Calculated properties

When Si on Ga's site with added H near the interface of SiO2 on the polar faces of GaN (3.3 Å into the GaN from interface 1, the Ga face, (0001), of GaN against SiO2) is calculated with r²SCAN (remark: one site in one model; its depth differs with its charge; the same calculation in HSE06 missed its lab check), the ε(+2/+1) − E_VBM, GaN is 1.57 eV and the ε(+1/0) − E_VBM, GaN is 2.09 eV.
We ran HISS on oxygen vacancy near the interface of (0001)-oriented GaN with Al2O3 (interface 1, GaN (0001) (Ga face)/amorphous Al2O3, d = 4.8 Å into the Al2O3) (remark: one site in one model; includes a wider rearrangement of the stack; the defect moves or rebonds away from this site; a lower structure may be missing; the same calculation in HSE06 missed its lab check) and found that its ε(+2/0) − E_VBM, GaN is 3.52 eV.
We ran HISS on V_Ga near the interface of pseudomorphic Al0.5Ga0.5N on GaN(0001) (GaN (0001) Ga-face against Al0.5Ga0.5N, interface 1, 6.2 Å into GaN, site bonded to 4 N) (remark: one site in one model; a metastable level in HSE06; the defect moves or rebonds away from this site; the same calculation in HSE06 missed its lab check) and found that its ε(+3/+2) − E_VBM, GaN is 1.38 eV.
When oxygen vacancy near the interface of (0001)-oriented GaN with Al2SiO5 (interface 2, GaN (000-1) (N face)/amorphous Al2SiO5, d = 1.1 Å into the Al2SiO5) is calculated with HISS (remark: one site in one model; a lower structure may be missing; the same calculation in HSE06 missed its lab check), the ε(+2/0) − E_VBM, GaN is 2.85 eV.